Simulation summary

α-LaB3O6 by Boltzmann equation in r2SCAN → relative coherence contribution to the lattice thermal conductivity at 300 K (BTE, r2SCAN) 7.44 %, anisotropy factor κ_lat(max)/κ_lat(min) at T = 300 K from the BTE with the r2SCAN meta-GGA 3.01, smallest principal value of the lattice thermal conductivity tensor at 300 K calculated with the r²SCAN functional 3.40 W/(m·K), r2SCAN BTE mode-averaged phonon linewidth normalized by frequency at 300 K 1.65 %, orientation-averaged phonon thermal conductivity at 300 K from r²SCAN Boltzmann transport calculations 5.70 W/(m·K)